Computed values

When gaseous BH(NMe2)2 (name: bis(dimethylamino)borane) is calculated with ωB97M-V//ωB97X-D3(BJ) (remark: not checked against measurements), the adiabatic ionization energy is 7.71 eV.
We ran ωB97M-V//ωB97X-D3(BJ) on gaseous GaCl2I (name: dichloroiodogallium) (remark: not checked against measurements) and found that its adiabatic ionization energy is 9.79 eV and its adiabatic electron affinity is 2.01 eV.
We ran ωB97M-V//ωB97X-D3(BJ) on gaseous Mo(NtBu)(NMe2) (name: (tert-butylimido)(dimethylamido)molybdenum) (remark: not checked against measurements; a ground state's spin is unsure) and found that its adiabatic ionization energy is 6.30 eV.
When gaseous AlHFCl (name: chlorofluorohydridoaluminium) is calculated with r2SCAN-D4//ωB97X-D3(BJ), the adiabatic ionization energy is 11.17 eV.
We ran ωB97M-V//ωB97X-D3(BJ) on gaseous SnF3(SMe2) (name: (dimethyl sulfide)trifluorotin) (remark: not checked against measurements) and found that its adiabatic ionization energy is 7.41 eV.
When gaseous CHCCH is calculated with ωB97M-V//ωB97X-D3(BJ) (remark: not checked against measurements), the adiabatic ionization energy is 8.98 eV.
We ran ωB97M-V//ωB97X-D3(BJ) on gaseous SiH3SiHSiH2SiH3 (remark: not checked against measurements) and found that its adiabatic ionization energy is 6.58 eV.
When gaseous AlHMe (name: hydrido(methyl)aluminium) is calculated with B2GP-PLYP-D3(BJ)//ωB97X-D3(BJ), the adiabatic ionization energy is 6.55 eV.
We ran ωB97M-V//ωB97X-D3(BJ) on gaseous SnH(tBu) (name: (tert-butyl)hydridotin) (remark: not checked against measurements) and found that its adiabatic ionization energy is 7.39 eV.
When gaseous SiH (name: silylidyne radical) is calculated with CCSD(T)//ωB97X-D3(BJ), the adiabatic ionization energy is 7.92 eV and the adiabatic electron affinity is 1.25 eV.
We ran B2GP-PLYP-D3(BJ)//ωB97X-D3(BJ) on gaseous MoF6 (name: molybdenum hexafluoride) (remark: not checked against measurements) and found that its adiabatic ionization energy is 13.52 eV, its vertical electron affinity is 3.41 eV, its adiabatic electron affinity is 3.99 eV and its anion vertical detachment energy is 4.29 eV.
When gaseous Mg (name: magnesium atom) is calculated with ωB97M-V//ωB97X-D3(BJ) (remark: not checked against measurements), the adiabatic ionization energy is 7.69 eV.